HSE06 ΔSCF on r2SCAN geometries gives a P substitutional on N in β-Si3N4 (charge +2, on the N site with 3 Si at 1.73 Å, atom: N with 1 P at 1.85 Å and 3 Si at 1.92 Å, 1.8 Å from the defect) (remark: such values missed their lab check) a N 1s binding energy shift with respect to the corresponding site in the pristine bulk of 3.32 eV and a N 1s binding energy minus its site-averaged value in the defect-free lattice of 3.02 eV.

r2SCAN ΔSCF on r2SCAN+rVV10 geometries predicts that an N atom (in C4H11NSi; bonded to 2 C and Si; accepting an H bond from O) of the adsorbed product of the step O-SiMe2(NMe2)* + H → O-SiMe(NMe2)(CH2)* + H2 (earlier: SiMe2(NMe2)2 binds at O-H and loses NMe2 as HNMe2) on α-cristobalite SiO2(101) with 4.9 single silanols per nm² (coverage 0.61 per nm²) (remark: not checked against measurements; the product may have lower forms) has a N 1s core-level binding energy minus that of N bonded to 2 C and one Si in SiMe2(NMe2)2(g) of 0.90 eV, an initial-state contribution to ΔEB(N 1s), referenced to the N site with one Si and 2 C neighbors in Si(CH3)2[N(CH3)2]2(g) of 1.61 eV and a screening contribution to ΔBE(N 1s) relative to N bonded to 2 C and Si in gaseous (CH3)2Si[N(CH3)2]2 of -0.71 eV.